Relaxed structures from a DFT study of an adatom of Sc on free-standing monolayer 2H-MoTe2

They can include metastable forms and reference structures, such as a clean host or a free molecule. Learned potentials proposed many of the starting structures, and made any amorphous part.

A slab (Mo36ScTe72, charge -2, net moment 5 μB), relaxed in r2SCAN+rVV10:
109
Lattice="21.2375 0 0 -10.6187 18.3922 0 0 0 20" pbc="T T F"
Te 0.04 2.102 7.229
Te 3.534 2.042 7.331
Te 7.067 2.032 7.323
Te 10.605 2.036 7.33
Te 14.116 2.015 7.292
Te -1.757 5.132 7.342
Te 1.781 5.11 7.343
Te 5.312 5.108 7.318
Te 8.848 5.106 7.316
Te 12.39 5.092 7.335
Te -3.53 8.19 7.305
Te 0.002 8.183 7.321
Te 3.536 8.174 7.313
Te 7.079 8.175 7.318
Te 10.622 8.181 7.327
Te 14.165 8.17 7.316
Te -5.298 11.231 7.327
Te -1.762 11.241 7.313
Te 1.765 11.238 7.317
Te 5.299 11.232 7.333
Te 8.838 11.256 7.33
Te 12.393 11.255 7.324
Te -7.028 14.276 7.264
Te -3.528 14.301 7.322
Te 0.002 14.302 7.32
Te 3.528 14.302 7.334
Te 7.017 14.273 7.277
Te -5.322 17.356 7.325
Te -1.776 17.363 7.316
Te 1.769 17.364 7.343
Te 17.729 2.086 7.448
Te 15.948 5.093 7.366
Te 10.607 14.352 7.397
Te -8.893 17.363 7.407
Te 5.337 17.38 7.403
Te 8.877 17.37 7.434
Mo 3.567 0.014 9.123
Mo 14.126 0.033 9.143
Mo 12.382 3.033 9.129
Mo 15.767 3.023 9.144
Mo -1.564 3.101 9.148
Mo 1.75 3.051 9.134
Mo 5.309 3.071 9.115
Mo 8.834 3.064 9.113
Mo 3.559 6.145 9.114
Mo 7.083 6.129 9.11
Mo 10.612 6.125 9.112
Mo 14.146 6.143 9.117
Mo -3.509 6.199 9.129
Mo 0.018 6.16 9.122
Mo -5.294 9.184 9.112
Mo -1.775 9.212 9.114
Mo 1.774 9.202 9.112
Mo 5.301 9.182 9.113
Mo 8.84 9.201 9.112
Mo 12.404 9.203 9.11
Mo 10.617 12.24 9.119
Mo -7.054 12.277 9.113
Mo -3.52 12.257 9.111
Mo -0.001 12.26 9.113
Mo 3.521 12.25 9.119
Mo 7.05 12.277 9.129
Mo -8.693 15.235 9.13
Mo 8.667 15.221 9.147
Mo -5.308 15.295 9.115
Mo -1.76 15.324 9.113
Mo 1.756 15.313 9.127
Mo 5.311 15.26 9.144
Mo -3.542 18.375 9.113
Mo -0.022 18.385 9.119
Mo 17.71 0.001 9.204
Mo 0.008 0.244 9.152
Te 3.551 2.043 10.917
Te 7.069 2.032 10.902
Te 10.59 2.037 10.91
Te 17.728 2.17 10.871
Te 1.79 5.125 10.904
Te 5.316 5.111 10.907
Te 8.846 5.108 10.906
Te 12.382 5.105 10.903
Te 15.93 5.126 10.891
Te -1.744 5.166 10.924
Te -3.531 8.206 10.932
Te 0.005 8.194 10.909
Te 3.537 8.176 10.912
Te 7.08 8.172 10.903
Te 10.623 8.181 10.894
Te 14.161 8.179 10.908
Te -5.296 11.231 10.897
Te -1.764 11.243 10.912
Te 1.759 11.232 10.911
Te 5.293 11.218 10.907
Te 8.845 11.242 10.909
Te 12.399 11.246 10.903
Te -3.527 14.298 10.903
Te -0.01 14.295 10.915
Te 3.508 14.276 10.924
Te 10.628 14.318 10.867
Te 5.269 17.339 10.935
Te 8.956 17.321 10.883
Te -8.854 17.357 10.865
Te -5.311 17.353 10.908
Te -1.784 17.361 10.912
Te 1.738 17.36 10.915
Te 14.096 2.023 10.994
Te -7.013 14.266 10.975
Te 7.012 14.25 11.011
Te 0.058 2.115 11.071
Sc 17.741 0.03 12.771

A slab (Mo36ScTe72, net moment 1 μB), relaxed in r2SCAN+rVV10:
109
Lattice="21.2375 0 0 -10.6187 18.3922 0 0 0 20" pbc="T T F"
Te 5.3 17.377 6.652
Te 17.702 2.011 6.84
Te 14.146 2.068 6.791
Te 3.571 14.319 6.84
Te 7.079 14.295 6.794
Te 1.743 17.371 6.791
Te 8.857 17.378 6.795
Te -0.002 2.041 6.908
Te 3.538 2.047 6.926
Te 7.072 2.048 6.924
Te 10.61 2.05 6.896
Te -1.763 5.092 6.917
Te 1.77 5.108 6.935
Te 5.305 5.112 6.938
Te 8.843 5.114 6.924
Te 12.382 5.109 6.905
Te 15.936 5.109 6.892
Te -3.529 8.169 6.919
Te 0.009 8.17 6.939
Te 3.541 8.175 6.935
Te 7.076 8.175 6.926
Te 10.616 8.175 6.924
Te 14.162 8.172 6.912
Te -5.301 11.236 6.92
Te -1.759 11.234 6.919
Te 1.789 11.244 6.917
Te 5.311 11.243 6.908
Te 8.846 11.235 6.899
Te 12.395 11.234 6.906
Te -7.07 14.304 6.907
Te -3.535 14.305 6.912
Te 0.005 14.3 6.892
Te 10.627 14.301 6.887
Te -8.847 17.377 6.9
Te -5.311 17.374 6.924
Te -1.773 17.378 6.905
Mo 5.396 15.464 8.535
Mo 7.002 18.251 8.535
Mo 3.586 18.367 8.5
Mo 15.918 3.011 8.629
Mo 1.813 15.364 8.629
Mo 8.79 15.361 8.613
Mo 3.526 0.002 8.714
Mo 7.087 0.004 8.713
Mo 10.658 -0.001 8.668
Mo 12.411 3.033 8.668
Mo 19.44 3.02 8.684
Mo 1.763 3.056 8.72
Mo 5.307 3.064 8.727
Mo 8.851 3.065 8.711
Mo -0.006 6.115 8.727
Mo 3.537 6.133 8.733
Mo 7.08 6.135 8.726
Mo 10.62 6.123 8.713
Mo 14.161 6.115 8.694
Mo 17.702 6.112 8.702
Mo -5.305 9.185 8.711
Mo -1.766 9.195 8.721
Mo 1.782 9.21 8.727
Mo 5.315 9.208 8.719
Mo 8.842 9.208 8.713
Mo 12.394 9.196 8.709
Mo -7.081 12.263 8.704
Mo -3.527 12.264 8.711
Mo 0.019 12.269 8.702
Mo 3.566 12.31 8.683
Mo 7.077 12.315 8.668
Mo 10.612 12.26 8.688
Mo -8.851 15.335 8.688
Mo -5.306 15.324 8.709
Mo -1.754 15.334 8.694
Mo 10.571 18.369 8.669
Te 14.215 1.936 10.428
Te 17.617 1.88 10.414
Te 10.566 14.336 10.44
Te 7.036 14.432 10.449
Te 3.643 14.458 10.414
Te 8.716 17.345 10.449
Te 1.892 17.377 10.427
Te -0.033 2.009 10.486
Te 3.53 2.035 10.518
Te 7.088 2.04 10.514
Te 10.645 2.029 10.476
Te 15.929 5.044 10.461
Te -1.792 5.056 10.499
Te 1.761 5.097 10.522
Te 5.31 5.109 10.523
Te 8.857 5.105 10.514
Te 12.405 5.069 10.483
Te -3.538 8.154 10.505
Te 0.004 8.173 10.514
Te 3.547 8.189 10.522
Te 7.083 8.188 10.517
Te 10.62 8.178 10.502
Te 14.162 8.155 10.499
Te -5.306 11.239 10.497
Te 12.379 11.249 10.495
Te -1.751 11.25 10.505
Te 1.806 11.286 10.498
Te 5.325 11.286 10.485
Te 8.829 11.281 10.485
Te -7.091 14.31 10.495
Te -3.52 14.313 10.499
Te 0.058 14.338 10.461
Te -8.895 17.369 10.485
Te -5.311 17.369 10.502
Te -1.726 17.378 10.483
Sc 5.166 17.453 10.832
Te 5.701 17.141 13.348

A slab (Mo36ScTe72, net moment 1 μB), relaxed in HSE06:
109
Lattice="21.0747 0 0 -10.5374 18.2512 0 0 0 20" pbc="T T F"
Te 5.272 17.248 6.633
Te 1.737 17.241 6.737
Te 8.807 17.241 6.736
Te 0.008 2.029 6.846
Te 10.536 2.029 6.846
Te 14.045 2.025 6.771
Te 17.573 2.026 6.77
Te 15.809 5.069 6.837
Te 1.771 11.155 6.85
Te 8.772 11.155 6.85
Te -7.019 14.194 6.848
Te -3.512 14.194 6.848
Te 0.001 14.192 6.837
Te 3.532 14.199 6.767
Te 7.011 14.199 6.767
Te 10.542 14.192 6.836
Te -8.773 17.243 6.842
Te -1.758 17.244 6.843
Te 3.519 2.032 6.861
Te 7.025 2.032 6.861
Te -1.747 5.062 6.852
Te 1.763 5.072 6.867
Te 5.272 5.074 6.876
Te 8.781 5.072 6.868
Te 12.291 5.062 6.852
Te -3.506 8.108 6.856
Te 0.01 8.111 6.872
Te 3.519 8.113 6.869
Te 7.025 8.113 6.868
Te 10.534 8.11 6.872
Te 14.049 8.108 6.856
Te -5.265 11.149 6.861
Te -1.751 11.148 6.852
Te 12.295 11.148 6.852
Te 5.272 11.159 6.853
Te -5.265 17.241 6.863
Mo 5.271 15.336 8.488
Mo 3.547 18.164 8.472
Mo 6.997 18.167 8.47
Mo 3.506 0.004 8.644
Mo 7.037 0.005 8.645
Mo 1.759 3.037 8.647
Mo 8.784 3.037 8.647
Mo 12.315 3.008 8.614
Mo 15.809 2.999 8.577
Mo 19.303 3.008 8.613
Mo 14.052 6.069 8.633
Mo 17.566 6.069 8.633
Mo -1.755 9.126 8.647
Mo 12.298 9.126 8.647
Mo 15.809 9.115 8.644
Mo -3.502 12.171 8.64
Mo 0.015 12.168 8.629
Mo 3.529 12.217 8.616
Mo 7.014 12.217 8.616
Mo 10.529 12.168 8.629
Mo 14.045 12.17 8.64
Mo -8.782 15.218 8.624
Mo -5.265 15.205 8.641
Mo -1.75 15.218 8.625
Mo 1.808 15.248 8.564
Mo 8.736 15.247 8.563
Mo 0.041 18.235 8.606
Mo 10.503 18.235 8.605
Mo 5.272 3.04 8.656
Mo 0.001 6.073 8.652
Mo 3.514 6.087 8.66
Mo 7.03 6.088 8.66
Mo 10.543 6.072 8.652
Mo 1.771 9.139 8.652
Mo 5.272 9.136 8.652
Mo 8.773 9.138 8.652
Te 14.109 1.908 10.356
Te 17.509 1.908 10.357
Te -0.019 2.004 10.407
Te 3.509 2.023 10.44
Te 7.034 2.023 10.441
Te 10.563 2.004 10.408
Te -1.769 5.029 10.419
Te 12.313 5.029 10.419
Te 15.809 5.017 10.396
Te 1.753 5.062 10.442
Te 5.272 5.07 10.445
Te 8.791 5.062 10.442
Te -3.51 8.095 10.429
Te 0.005 8.113 10.432
Te 3.518 8.124 10.445
Te 7.026 8.124 10.445
Te 10.538 8.113 10.432
Te 14.054 8.095 10.428
Te -5.266 11.153 10.422
Te -1.741 11.162 10.427
Te 1.784 11.194 10.42
Te 5.272 11.194 10.415
Te 8.76 11.194 10.42
Te 12.285 11.162 10.427
Te -7.035 14.201 10.423
Te -3.497 14.201 10.424
Te 0.051 14.224 10.378
Te 10.493 14.224 10.378
Te 3.575 14.325 10.37
Te 6.968 14.325 10.368
Te -8.815 17.24 10.411
Te -5.266 17.236 10.425
Te -1.716 17.24 10.412
Te 1.861 17.224 10.385
Te 8.683 17.224 10.383
Sc 5.274 17.326 10.823
Te 5.259 16.998 13.367

A slab (Mo36ScTe72, charge +1), relaxed in HSE06:
109
Lattice="21.0747 0 0 -10.5374 18.2512 0 0 0 20" pbc="T T F"
Te 10.537 2.024 7.443
Te 8.779 5.052 7.437
Te 12.296 5.051 7.437
Te -3.514 8.123 7.427
Te 0 8.118 7.442
Te 3.514 8.123 7.427
Te 7.021 8.091 7.427
Te 10.537 8.088 7.421
Te 14.054 8.091 7.428
Te -5.265 11.15 7.423
Te -1.758 11.17 7.43
Te 1.757 11.17 7.429
Te 5.264 11.15 7.423
Te 0 14.215 7.437
Te 3.483 2.025 7.527
Te 7 2.023 7.484
Te 14.075 2.023 7.485
Te 17.592 2.024 7.527
Te -1.769 5.083 7.492
Te 1.768 5.083 7.491
Te 5.264 5.054 7.457
Te 15.81 5.054 7.457
Te 8.771 11.129 7.455
Te 12.303 11.129 7.455
Te 10.537 14.135 7.474
Te -7.037 14.179 7.455
Te -3.545 14.222 7.476
Te 3.545 14.222 7.476
Te 7.036 14.178 7.454
Te -1.77 17.249 7.454
Te 1.77 17.249 7.454
Te -5.329 17.262 7.504
Te 5.329 17.261 7.504
Te 0 2.077 7.599
Te -8.893 17.238 7.733
Te 8.893 17.237 7.734
Mo 10.537 0.006 9.239
Mo 8.787 3.036 9.24
Mo 12.287 3.037 9.24
Mo -3.537 6.126 9.244
Mo 3.537 6.125 9.244
Mo 7.026 6.072 9.228
Mo 10.538 6.071 9.22
Mo 14.049 6.071 9.228
Mo -5.268 9.128 9.215
Mo -1.759 9.141 9.22
Mo 1.758 9.142 9.22
Mo 5.268 9.128 9.215
Mo 8.779 9.086 9.217
Mo 12.295 9.087 9.217
Mo -6.992 12.146 9.239
Mo 6.99 12.146 9.239
Mo -3.52 12.158 9.225
Mo 0 12.183 9.218
Mo 3.519 12.157 9.225
Mo -1.752 15.222 9.237
Mo 1.75 15.222 9.237
Mo -1.795 3.115 9.339
Mo 1.795 3.117 9.339
Mo 5.252 3.056 9.285
Mo 15.824 3.055 9.285
Mo 0 6.116 9.263
Mo 10.537 12.115 9.252
Mo 8.782 14.993 9.318
Mo 12.291 14.995 9.318
Mo -5.32 15.22 9.277
Mo 5.321 15.22 9.277
Mo -3.519 18.238 9.266
Mo 3.519 18.237 9.266
Mo 3.549 0.04 9.36
Mo 17.524 0.04 9.36
Mo 0.001 0.254 9.565
Te 7.043 2.032 11.04
Te 10.537 2.026 11.032
Te 14.032 2.031 11.039
Te 5.286 5.104 11.042
Te 8.787 5.068 11.017
Te 12.287 5.068 11.017
Te 15.788 5.104 11.042
Te 7.021 8.102 11.007
Te 10.537 8.089 11.01
Te 14.053 8.102 11.007
Te -3.522 8.156 11.02
Te 0 8.164 11.023
Te 3.522 8.156 11.019
Te -5.25 11.129 11.023
Te 5.249 11.129 11.023
Te 8.758 11.092 11.012
Te 12.316 11.092 11.012
Te -1.752 11.168 11.009
Te 1.752 11.168 11.009
Te -3.511 14.189 11.014
Te 0 14.197 11.022
Te 3.51 14.189 11.013
Te -1.742 17.234 11.036
Te 1.742 17.234 11.036
Te 3.546 2.076 11.13
Te 17.53 2.075 11.131
Te -1.801 5.201 11.065
Te 1.801 5.202 11.066
Te 10.537 14.037 11.118
Te -6.978 14.099 11.099
Te 6.977 14.098 11.1
Te -8.686 17.069 11.081
Te 8.688 17.069 11.076
Te -5.224 17.225 11.096
Te 5.224 17.224 11.096
Te 0 2.383 11.178
Sc 0 0.096 12.579

A slab (Mo36ScTe72, net moment 1 μB), relaxed in HSE06:
109
Lattice="21.0747 0 0 -10.5374 18.2512 0 0 0 20" pbc="T T F"
Te -5.25 11.14 7.344
Te -8.738 17.322 7.322
Te 7.032 2.04 7.359
Te 10.543 2.03 7.363
Te 14.06 2.014 7.387
Te 17.574 2.002 7.382
Te 0.019 2.068 7.358
Te 3.523 2.067 7.383
Te -1.756 5.059 7.383
Te 1.757 5.092 7.356
Te 5.268 5.081 7.362
Te 8.78 5.069 7.366
Te 12.292 5.071 7.368
Te 15.808 5.06 7.363
Te -3.514 8.105 7.364
Te -0.005 8.113 7.36
Te 3.497 8.108 7.362
Te 7.008 8.096 7.376
Te 10.514 8.117 7.389
Te 14.047 8.111 7.37
Te 5.247 11.129 7.396
Te 8.71 11.113 7.353
Te -1.756 11.152 7.366
Te 1.751 11.152 7.367
Te 12.281 11.162 7.415
Te 6.984 14.146 7.398
Te -7.013 14.2 7.401
Te -3.51 14.194 7.359
Te -0.005 14.194 7.357
Te 3.502 14.196 7.394
Te -1.753 17.241 7.368
Te 1.762 17.239 7.37
Te 5.281 17.22 7.391
Te -5.266 17.258 7.382
Te 10.57 14.192 7.524
Te 8.846 17.188 7.511
Mo -1.756 9.119 9.15
Mo -1.751 15.202 9.148
Mo 3.518 0.047 9.173
Mo 7.037 0.023 9.153
Mo 10.546 0.005 9.153
Mo 17.523 0.007 9.196
Mo 0.143 0.117 9.192
Mo -1.747 3.024 9.171
Mo 8.786 3.042 9.152
Mo 12.293 3.042 9.155
Mo 15.822 3.043 9.163
Mo 1.755 3.098 9.164
Mo 5.29 3.069 9.156
Mo 0.009 6.095 9.154
Mo 3.506 6.092 9.154
Mo 7.02 6.075 9.159
Mo 10.529 6.076 9.158
Mo 14.057 6.075 9.153
Mo 17.554 6.081 9.154
Mo -5.259 9.127 9.154
Mo 1.745 9.125 9.155
Mo 5.242 9.091 9.167
Mo 8.732 9.119 9.183
Mo 12.292 9.097 9.164
Mo 10.403 12.013 9.199
Mo -6.948 12.128 9.17
Mo 6.993 12.111 9.208
Mo -3.512 12.161 9.152
Mo 0.001 12.17 9.152
Mo 3.492 12.157 9.172
Mo -5.23 15.221 9.158
Mo 1.729 15.214 9.159
Mo 5.247 15.208 9.197
Mo -8.655 15.431 9.188
Mo 3.517 18.228 9.175
Mo 8.64 15.091 9.251
Te 7.035 2.039 10.945
Te 10.539 2.03 10.941
Te 14.05 2.031 10.939
Te 3.533 2.082 10.943
Te -1.757 5.077 10.934
Te 5.265 5.079 10.948
Te 8.781 5.062 10.944
Te 12.295 5.07 10.94
Te 15.806 5.072 10.947
Te -3.511 8.107 10.94
Te -0.01 8.115 10.944
Te 10.527 8.098 10.945
Te 14.058 8.102 10.941
Te 12.312 11.124 10.937
Te -1.756 11.15 10.934
Te 10.674 14.143 10.853
Te -6.968 14.197 10.942
Te -3.497 14.193 10.943
Te -0.019 14.191 10.946
Te -1.754 17.238 10.931
Te -5.246 17.257 10.938
Te 8.848 17.288 10.888
Te 17.56 2.044 10.967
Te 0.029 2.107 10.992
Te 1.758 5.104 10.956
Te 3.484 8.099 10.953
Te 6.996 8.076 10.961
Te -5.232 11.132 10.972
Te 1.732 11.144 10.951
Te 5.208 11.092 10.965
Te 8.713 11.086 11.042
Te 6.874 14.094 11.028
Te 3.45 14.19 10.954
Te 1.74 17.238 10.952
Te 5.256 17.237 10.986
Te -8.713 17.339 11.05
Sc 8.846 15.171 12.678

A slab (Mo36ScTe72, net moment 3 μB), relaxed in HSE06:
109
Lattice="21.0747 0 0 -10.5374 18.2512 0 0 0 20" pbc="T T F"
Te 3.51 2.036 7.323
Te 7.02 2.027 7.321
Te 10.542 2.027 7.306
Te 14.065 2.023 7.325
Te 17.578 2.024 7.322
Te 0.007 2.111 7.285
Te -1.764 5.094 7.317
Te 1.765 5.102 7.308
Te 5.27 5.069 7.307
Te 8.784 5.064 7.307
Te 12.297 5.063 7.306
Te 15.809 5.064 7.308
Te -3.514 8.12 7.3
Te -0.004 8.124 7.301
Te 3.508 8.12 7.298
Te 7.022 8.103 7.3
Te 10.538 8.104 7.301
Te 14.053 8.102 7.304
Te -5.264 11.148 7.3
Te 5.251 11.139 7.292
Te 8.768 11.144 7.313
Te 12.299 11.143 7.312
Te -1.759 11.16 7.302
Te 1.748 11.159 7.298
Te -7.004 14.176 7.289
Te -3.518 14.203 7.319
Te -0.004 14.2 7.301
Te 3.511 14.199 7.319
Te 6.985 14.155 7.264
Te 10.546 14.163 7.308
Te -5.275 17.242 7.317
Te -1.755 17.241 7.31
Te 1.759 17.239 7.307
Te 5.281 17.234 7.309
Te -8.798 17.231 7.386
Te 8.827 17.21 7.407
Mo 3.547 0.024 9.123
Mo 10.542 0.003 9.096
Mo 17.527 0.013 9.119
Mo 0.033 0.191 9.129
Mo 8.788 3.039 9.097
Mo 12.294 3.039 9.097
Mo 15.827 3.048 9.109
Mo -1.755 3.074 9.113
Mo 1.766 3.091 9.107
Mo 5.263 3.053 9.107
Mo 0.002 6.109 9.098
Mo 3.524 6.106 9.093
Mo 7.026 6.079 9.092
Mo 10.541 6.08 9.092
Mo 14.053 6.075 9.094
Mo 17.548 6.104 9.097
Mo -5.267 9.125 9.091
Mo -1.758 9.134 9.091
Mo 1.75 9.135 9.089
Mo 5.262 9.122 9.087
Mo 8.776 9.109 9.088
Mo 12.297 9.11 9.09
Mo 10.536 12.141 9.097
Mo -7.004 12.162 9.095
Mo -3.514 12.163 9.093
Mo -0.003 12.174 9.09
Mo 3.505 12.153 9.089
Mo 6.983 12.153 9.091
Mo 8.715 15.047 9.098
Mo 12.334 15.109 9.109
Mo -5.283 15.211 9.106
Mo -1.75 15.213 9.096
Mo 1.743 15.214 9.094
Mo 5.285 15.206 9.1
Mo -3.509 18.244 9.103
Mo 3.517 18.232 9.101
Te -8.762 17.198 10.845
Te 8.792 17.177 10.805
Te 7.03 2.03 10.883
Te 10.541 2.027 10.886
Te 14.055 2.023 10.879
Te 17.574 2.031 10.902
Te 3.512 2.05 10.899
Te 0.01 2.179 10.945
Te -1.771 5.12 10.886
Te 1.774 5.126 10.888
Te 5.274 5.084 10.887
Te 8.785 5.07 10.879
Te 12.294 5.067 10.882
Te 15.805 5.078 10.89
Te -3.515 8.128 10.883
Te -0.002 8.133 10.883
Te 3.51 8.128 10.88
Te 7.022 8.107 10.876
Te 10.537 8.106 10.878
Te 14.052 8.106 10.878
Te -5.261 11.143 10.884
Te 5.249 11.135 10.884
Te 8.763 11.136 10.869
Te 12.301 11.135 10.875
Te -1.756 11.159 10.879
Te 1.748 11.158 10.879
Te 6.977 14.139 10.926
Te 10.539 14.147 10.893
Te -6.996 14.156 10.915
Te -3.51 14.195 10.877
Te -0.002 14.195 10.885
Te 3.506 14.19 10.868
Te -5.25 17.236 10.902
Te -1.747 17.237 10.886
Te 1.753 17.234 10.886
Te 5.258 17.224 10.901
Sc -0.021 0.037 12.736

A slab (Mo36ScTe72, charge -1), relaxed in HSE06:
109
Lattice="21.0747 0 0 -10.5374 18.2512 0 0 0 20" pbc="T T F"
Te 7.033 2.054 7.428
Te 10.545 2.051 7.423
Te 12.293 5.086 7.446
Te 15.812 5.058 7.444
Te -3.52 8.097 7.438
Te -0.009 8.097 7.446
Te -1.759 11.136 7.429
Te 1.745 11.137 7.429
Te -6.977 14.201 7.395
Te -3.49 14.188 7.396
Te -0.009 14.179 7.396
Te -1.741 17.249 7.422
Te 1.763 17.248 7.415
Te 5.259 17.235 7.391
Te 0.01 2.022 7.47
Te 14.068 2.014 7.471
Te 17.591 1.968 7.491
Te 3.517 2.066 7.468
Te -1.757 5.035 7.487
Te 1.75 5.073 7.456
Te 5.276 5.097 7.456
Te 8.787 5.099 7.458
Te 3.5 8.111 7.463
Te 7.031 8.139 7.475
Te 14.04 8.113 7.45
Te 10.518 8.158 7.492
Te 5.257 11.141 7.497
Te -5.291 11.158 7.458
Te 8.735 11.214 7.544
Te 12.26 11.179 7.46
Te 3.511 14.192 7.495
Te 6.96 14.16 7.471
Te -8.755 17.297 7.455
Te -5.258 17.25 7.451
Te 10.53 14.284 7.665
Te 8.817 17.089 7.719
Mo 3.535 0.036 9.244
Mo 7.052 0.024 9.208
Mo 10.555 0.022 9.204
Mo 15.828 3.049 9.241
Mo 5.297 3.069 9.234
Mo 8.79 3.051 9.223
Mo 12.285 3.053 9.225
Mo 0.003 6.088 9.248
Mo 3.501 6.085 9.245
Mo 7.028 6.106 9.25
Mo 10.547 6.1 9.245
Mo 14.055 6.079 9.234
Mo 17.548 6.084 9.24
Mo -1.768 9.113 9.225
Mo 1.727 9.13 9.239
Mo 15.807 9.113 9.228
Mo -3.499 12.181 9.206
Mo -0.005 12.164 9.21
Mo 14.025 12.206 9.239
Mo -5.218 15.174 9.207
Mo -1.749 15.195 9.192
Mo 1.683 15.23 9.2
Mo 5.275 15.314 9.239
Mo 3.528 18.198 9.237
Mo 0.144 0.085 9.318
Mo -1.724 3.004 9.279
Mo 1.745 3.074 9.262
Mo 5.251 9.099 9.264
Mo 12.314 9.148 9.254
Mo 8.752 9.154 9.292
Mo 3.468 12.109 9.253
Mo 10.569 12.123 9.307
Mo 6.925 12.195 9.336
Mo -8.531 15.323 9.253
Mo 6.884 18.19 9.272
Mo 8.54 14.947 9.46
Te 7.044 2.033 11.012
Te 10.542 2.032 11.008
Te 14.051 2.014 10.995
Te 17.546 1.994 11.036
Te 3.544 2.065 11.024
Te -1.765 5.067 11.025
Te 1.755 5.091 11.046
Te 5.274 5.083 11.028
Te 8.791 5.073 11.02
Te 12.301 5.069 11.022
Te 15.805 5.065 11.031
Te -3.518 8.112 11.023
Te -0.022 8.114 11.028
Te 3.475 8.1 11.034
Te 10.546 8.128 11.036
Te 14.064 8.104 11.025
Te 1.705 11.146 11.037
Te -5.261 11.163 10.987
Te -1.763 11.152 10.996
Te -3.472 14.193 11.002
Te -0.022 14.191 11.001
Te 3.442 14.221 10.956
Te 10.777 14.236 10.953
Te -5.221 17.236 10.984
Te -1.738 17.237 10.976
Te 1.734 17.235 11.007
Te 0.032 2.078 11.109
Te 7.012 8.108 11.063
Te 5.179 11.092 11.071
Te 12.333 11.142 11.073
Te 8.747 11.191 11.09
Te -6.902 14.2 11.065
Te 5.225 17.232 11.132
Te 8.805 17.237 11.075
Te -8.684 17.291 11.093
Te 6.719 14.107 11.3
Sc 8.839 14.999 12.609

A slab (Mo36ScTe72, charge -1, net moment 2 μB), relaxed in HSE06:
109
Lattice="21.0747 0 0 -10.5374 18.2512 0 0 0 20" pbc="T T F"
Te 6.993 2.006 7.249
Te 10.528 2.025 7.227
Te -0.026 2.105 7.226
Te 1.743 5.126 7.221
Te 5.247 5.059 7.23
Te 8.763 5.058 7.238
Te 12.282 5.067 7.23
Te 15.8 5.074 7.238
Te -3.508 8.12 7.229
Te -0.001 8.136 7.227
Te 3.51 8.121 7.237
Te 7.018 8.104 7.225
Te 10.531 8.11 7.23
Te 14.049 8.106 7.234
Te -5.247 11.136 7.228
Te -1.739 11.155 7.228
Te 1.763 11.163 7.226
Te 5.267 11.151 7.227
Te 8.778 11.154 7.245
Te 12.308 11.153 7.246
Te -6.965 14.153 7.203
Te -3.489 14.18 7.246
Te 0.016 14.196 7.223
Te 3.523 14.205 7.247
Te 7.002 14.178 7.211
Te -5.229 17.19 7.198
Te -1.743 17.231 7.236
Te 1.762 17.24 7.229
Te 3.441 2.01 7.314
Te 14.051 2.031 7.253
Te 17.562 2.046 7.26
Te -1.764 5.094 7.274
Te 10.544 14.192 7.274
Te 5.283 17.249 7.252
Te 8.803 17.245 7.343
Te -8.822 17.224 7.381
Mo 10.549 0.003 9.018
Mo 8.771 3.022 9.018
Mo 12.275 3.044 9.02
Mo 5.258 3.058 9.031
Mo 15.804 3.061 9.039
Mo 0.01 6.142 9.037
Mo 3.509 6.098 9.025
Mo 7.001 6.082 9.016
Mo 10.527 6.081 9.015
Mo 14.039 6.078 9.02
Mo 17.535 6.115 9.029
Mo -5.26 9.119 9.018
Mo -1.751 9.137 9.021
Mo 1.75 9.146 9.019
Mo 5.273 9.13 9.015
Mo 8.77 9.112 9.016
Mo 12.294 9.115 9.018
Mo -3.491 12.143 9.02
Mo 10.543 12.14 9.032
Mo -6.976 12.15 9.027
Mo 0.014 12.175 9.017
Mo 3.516 12.162 9.019
Mo 7 12.169 9.025
Mo -5.247 15.182 9.035
Mo -1.724 15.201 9.02
Mo 1.754 15.216 9.02
Mo 5.286 15.21 9.035
Mo -6.87 18.171 9.049
Mo -3.508 18.21 9.027
Mo 3.504 18.242 9.029
Mo 17.518 0.046 9.061
Mo -0.055 0.225 9.107
Mo 19.292 3.066 9.064
Mo 1.663 3.174 9.056
Mo -8.663 15.047 9.053
Mo 8.701 15.108 9.051
Te -8.763 17.184 10.736
Te 3.467 2.022 10.777
Te 7.006 2.01 10.801
Te 10.526 2.026 10.809
Te 14.032 2.033 10.805
Te -1.776 5.135 10.812
Te 5.257 5.07 10.817
Te 8.765 5.061 10.794
Te 12.277 5.07 10.805
Te 15.788 5.089 10.82
Te -3.511 8.132 10.815
Te 3.515 8.131 10.801
Te 7.018 8.104 10.805
Te 10.53 8.107 10.801
Te 14.047 8.108 10.802
Te 0 8.153 10.823
Te -5.241 11.129 10.815
Te 5.261 11.143 10.811
Te 8.772 11.139 10.802
Te 12.313 11.139 10.804
Te -1.737 11.158 10.81
Te 1.762 11.164 10.81
Te -3.476 14.173 10.803
Te 0.016 14.193 10.814
Te 3.51 14.196 10.801
Te 10.542 14.158 10.82
Te -1.735 17.229 10.806
Te 1.751 17.236 10.814
Te 5.243 17.238 10.829
Te 8.737 17.201 10.793
Te 17.534 2.06 10.856
Te -0.024 2.196 10.942
Te 1.758 5.164 10.855
Te -6.941 14.128 10.874
Te 6.978 14.15 10.863
Te -5.197 17.182 10.876
Sc 0.054 -0.001 12.802
